DFT results

SnCr2 [I4/mmm, no. 139]
functional: DFT-r2SCAN
formation energy: 0.50 eV per atom

GaHg2CuSe3S [Cm, no. 8]
functional: DFT-r2SCAN
formation energy: -0.41 eV per atom